Computed values

Calculations on Se substituting for S (next to 3 Hf) in HfSnS4 (P-3m1) (1 in 16) with PBE+D3(BJ) yield a cell length a of 3.644 Å, a unit-cell edge length c of 11.60 Å, an average of the 3 shortest interatomic distances from the doping site of 2.673 Å and a relative change in mean atomic volume of 0.802 %.
Calculations on the (11-20) surface of N-phase sodium niobate (8.1 Å thick film) with PBE yield a VBM depth below vacuum of 7.13 eV.
With PBEsol, we obtain for Cd6SnSb (P4/mmm) a cell length a of 5.654 Å and a unit-cell edge length c of 5.887 Å.
Calculations on a film with its surfaces parallel to the (100) planes of Au3K2 (about 7 Å thick, with silver in place of the outermost gold) with LDA (remark: doubtful) yield an electronic density of states near the Fermi level (within about 0.2 eV) of 0.297 states/eV per atom.